First-principles data

Formula  Symmetry  System  Functional  Remark  Result
AgSnBi  F-43m  -  r2SCAN  -  electronic density of states near the Fermi level (within about 0.2 eV) 0.323 states/eV per atom; average electron speed at the Fermi level 5.955 10⁵ m/s
BeZnTe2  R3m  ε_biax = +4.5% in the (0001) plane, all other strains zero  PBEsol  -  ΔE vs. the undeformed cell 36.89 meV/atom; average in-plane stress (σ_xx + σ_yy)/2 (tensile > 0) 4.821 GPa
Ba2AlBiO6  Fm-3m  -  HSE06  doubtful  hole conductivity effective mass (directional harmonic mean) 0.970 mₑ
TiZr2V  F-43m  in the unit cell of TiNb2V  r2SCAN  -  electronic density of states near the Fermi level (within about 0.2 eV) 1.637 states/eV per atom; average electron speed at the Fermi level 3.358 10⁵ m/s; directionally averaged bare plasma frequency 5.992 eV; ρ_0λ averaged over transport directions 5.719 10⁻¹⁶ Ω m²
SrScS2Cl  C2/m  -  r2SCAN  -  electron effective mass m* 0.74 mₑ
CdHg2ZnTe4  P-4m2  biaxially strained by +1% in the (110) plane  Stillinger-Weber (force field)  without LO-TO splitting  maximum zone-center phonon frequency (no LO-TO splitting) 254 cm⁻¹
Pb2HgZn3O6  P3m1  -  r2SCAN  without LO-TO splitting  maximum zone-center phonon frequency (no LO-TO splitting) 546 cm⁻¹
Ba2ScBiO6  R-3  biaxially strained by +2% in the (0001) plane  SevenNet-0 (machine-learned potential)  without LO-TO splitting  maximum zone-center phonon frequency (no LO-TO splitting) 608 cm⁻¹
CsSnFBr2  P2_1/m  at 1.5 GPa  PBEsol  without LO-TO splitting  maximum zone-center phonon frequency (no LO-TO splitting) 424 cm⁻¹
CoGe4  Ccce  -  MACE-MPA-0 (machine-learned potential)  doubtful  incompressibility 99 GPa
Ba2Au4ZnGaIn2  C222  -  MACE-MPA-0 (machine-learned potential)  -  lowest zone-center optical phonon frequency (negative if imaginary) 25.18 cm⁻¹
BaTiN2  I-42d  -  r2SCAN  -  electron effective mass m* 1.55 mₑ
RhNiZn2  P4/mmm  -  PBEsol  -  volume 12 Å³/atom
Cd2HgZnSeS3  Pmm2  -  optB88-vdW  -  electron effective mass m* 0.06 mₑ
MgMnPt2  Pmmm  at 3 GPa  HSE12  -  theoretical bandgap 0.0 eV
Ta2WNb  F-43m  -  r2SCAN  -  C44 58.39 GPa; ν_H 0.367; polycrystalline longitudinal sound velocity 4.502 km/s; v_t (polycrystal) 2.063 km/s; elastic-constant Debye temperature T_D 267.1 K
MgCd2S2Te  P3m1  at 6 GPa  r2SCAN  without LO-TO splitting  maximum zone-center phonon frequency (no LO-TO splitting) 345 cm⁻¹
BaSrV2O7  C2  -  rev-vdW-DF2  doubtful: the cell and its end members may not have kept one structure  E_mix (ref. Sr2V2O7 and Ba2V2O7, both C2/m) -1.287 meV/atom
Co2As2O7  C2/m  at 15 GPa  PBEsol0  -  largest atomic spin magnetic moment 2.666 μ_B
ZrRuAl  P-62m  -  PET-OMat-S (machine-learned potential)  -  volume 17 Å³/atom
InAlGa2S6  Cm  -  r2SCAN  -  volume 20 Å³/atom
Y2GeBr2  R-3m  -  rVV10  -  incompressibility 31 GPa
Ba2OsBiO6  R-3  -  r²SCAN+rVV10  not the ground state  hole conductivity effective mass (directional harmonic mean) 2.020 mₑ; largest atomic spin magnetic moment 1.621 μ_B
Cd4SSe2Te  Pmm2  -  Stillinger-Weber (force field)  -  incompressibility 51 GPa